Calculated properties

Calculations on the reaction CH3* → CH2* + H* (decomposition of an adsorbed fragment; the group's H moves to a surface Si atom that is two bonds from its site, and its C atom bonds to a surface Si atom that is bonded to its site) at the two atoms of one dimer (Si-CH3 and Si-H) on otherwise clean Si(001)-2×1 (2.36 nm² cell) with r2SCAN+rVV10 (remark: a bare dimer is flat rather than buckled in some state; a state with two lone dangling bonds may have a lower, spin-polarized form) yield a r(H-Si), bond formed, in the product geometry of 1.49 Å and a r(C-Si), bond formed, in the product geometry of 1.89 Å.